First-principles data

| crystal | space group | functional | result |
|---|---|---|---|
| La7Pt16 | I-42m | r2SCAN meta-GGA | La 5d PDOS at EF (states/eV/La atom) 0.55; La 4f PDOS at EF (states/eV/La atom) 0.070; Pt 5d PDOS at EF (states/eV/Pt atom) 0.36 |
| DyFeB4 | Pbam | r2SCAN meta-GGA | Dy 5d PDOS at EF (states/eV/Dy atom) 0.15; Fe 3d PDOS at EF (states/eV/Fe atom) 0.60; B 2p PDOS at EF (states/eV/B atom) 0.097 |
| BaSr2Cd4 | Immm | r2SCAN meta-GGA | Ba 5d PDOS at EF (states/eV/Ba atom) 1.42; Sr 4d PDOS at EF (states/eV/Sr atom) 1.00; Cd 4d PDOS at EF (states/eV/Cd atom) 0.005 |
| Y5Ir4Au | P4/mmm | r2SCAN meta-GGA | Y 4d PDOS at EF (states/eV/Y atom) 0.25; Ir 5d PDOS at EF (states/eV/Ir atom) 0.18; Au 5d PDOS at EF (states/eV/Au atom) 0.075 |
| CrMnPd14 | P4/mmm | r2SCAN meta-GGA | Cr 3d PDOS at EF (states/eV/Cr atom) 1.60; Mn 3d PDOS at EF (states/eV/Mn atom) 0.093; Pd 4d PDOS at EF (states/eV/Pd atom) 1.13 |
| CaRhBi2 | Cmcm | r2SCAN+rVV10 | Ca 3d PDOS at EF (states/eV/Ca atom) 0.14; Rh 4d PDOS at EF (states/eV/Rh atom) 0.37; Bi 6s PDOS at EF (states/eV/Bi atom) 0.032; Bi 6p PDOS at EF (states/eV/Bi atom) 0.25 |
| VFe2Ni5 | Fmm2 | r2SCAN meta-GGA | V 3d PDOS at EF (states/eV/V atom) 1.11; Fe 3d PDOS at EF (states/eV/Fe atom) 0.58; Ni 3d PDOS at EF (states/eV/Ni atom) 0.61 |
| filled β-Mn-type Mo3Rh2N | - | r2SCAN meta-GGA | Mo 4d PDOS at EF (states/eV/Mo atom) 1.09; Rh 4d PDOS at EF (states/eV/Rh atom) 1.05; N 2p PDOS at EF (states/eV/N atom) 0.15 |
| MgCrRh6 | P4/mmm | r2SCAN meta-GGA | Cr 3d PDOS at EF (states/eV/Cr atom) 1.00; Rh 4d PDOS at EF (states/eV/Rh atom) 1.02 |
| YRhBi2 | P4/nmm | r2SCAN+rVV10 | Y 4d PDOS at EF (states/eV/Y atom) 0.46; Rh 4d PDOS at EF (states/eV/Rh atom) 0.76; Bi 6s PDOS at EF (states/eV/Bi atom) 0.026; Bi 6p PDOS at EF (states/eV/Bi atom) 0.33 |
| Ca2Rh2Zn15 | R-3m | r2SCAN meta-GGA | Ca 3d PDOS at EF (states/eV/Ca atom) 0.55; Rh 4d PDOS at EF (states/eV/Rh atom) 0.79; Zn 3d PDOS at EF (states/eV/Zn atom) 0.009 |
| Zr8C4ON3 | R-3m | r2SCAN meta-GGA | Zr 4d PDOS at EF (states/eV/Zr atom) 0.34; C 2p PDOS at EF (states/eV/C atom) 0.091; O 2p PDOS at EF (states/eV/O atom) 0.084; N 2p PDOS at EF (states/eV/N atom) 0.098 |
| TiW | P21/m | r2SCAN meta-GGA | Ti 3d PDOS at EF (states/eV/Ti atom) 1.44; W 5d PDOS at EF (states/eV/W atom) 0.79 |
| CaLa3Fe4O12 | Pm | r2SCAN+U | Ca 3d PDOS at EF (states/eV/Ca atom) 0.006; La 5d PDOS at EF (states/eV/La atom) 0.007; La 4f PDOS at EF (states/eV/La atom) 0.005; Fe 3d PDOS at EF (states/eV/Fe atom) 0.18; O 2p PDOS at EF (states/eV/O atom) 0.15 |
| LaNi2Ga4 | Pnma | r2SCAN meta-GGA | La 5d PDOS at EF (states/eV/La atom) 0.49; La 4f PDOS at EF (states/eV/La atom) 0.079; Ni 3d PDOS at EF (states/eV/Ni atom) 0.38; Ga 4s PDOS at EF (states/eV/Ga atom) 0.030; Ga 4p PDOS at EF (states/eV/Ga atom) 0.24 |
| Sr2MgCu2Zn | Ibam | r2SCAN meta-GGA | Sr 4d PDOS at EF (states/eV/Sr atom) 0.79; Cu 3d PDOS at EF (states/eV/Cu atom) 0.061; Zn 3d PDOS at EF (states/eV/Zn atom) 0.005 |